r2SCAN+U run on monoclinic Co2LaO5Ra (C2/m, monoclinic) finished: formation energy = -2.32 eV/atom
PBE run on monoclinic Cr2FeKTe3 (P21/m, monoclinic) finished: formation energy = -0.34 eV/atom
r2SCAN run on monoclinic FeNa2O8S2 (C2/c, monoclinic) finished: formation energy = -1.73 eV/atom
r2SCAN run on rhombohedral Mg6Ni3Ru (R32, rhombohedral) finished: formation energy = -0.02 eV/atom
r2SCAN run on cubic BiPd (Pm-3m, cubic) finished: formation energy = -0.17 eV/atom
r2SCAN run on monoclinic Cu9Hg2S7 (C2, monoclinic) finished: formation energy = -0.21 eV/atom
r2SCAN run on CsPdRuF6 (Imma) finished: formation energy = -2.04 eV/atom
r2SCAN run on tetragonal AsRbSr (P4/nmm, tetragonal) finished: formation energy = -0.97 eV/atom
r2SCAN+rVV10 run on C28P2OCl6 (P3), no spin finished: formation energy = -0.25 eV/atom
r2SCAN run on Sr2BiRuO6 (P21/c) finished: formation energy = -2.04 eV/atom
r2SCAN+rVV10 run on monoclinic Al2Li2S3Se (Pc, monoclinic) finished: formation energy = -1.41 eV/atom
r2SCAN+rVV10 run on triclinic Br9Ga3I2Te4 (P1, triclinic) finished: formation energy = -0.60 eV/atom
r2SCAN+rVV10 run on hexagonal Rb2Te (P63/mmc, hexagonal) finished: formation energy = -1.19 eV/atom
PBE run on Lu2Au2Sn (P42/mnm) finished: formation energy = -0.80 eV/atom
r2SCAN run on YNiP (P63/mmc) finished: formation energy = -1.33 eV/atom
r2SCAN run on tetragonal AlF4Tl (P4/mmm, tetragonal) finished: formation energy = -3.26 eV/atom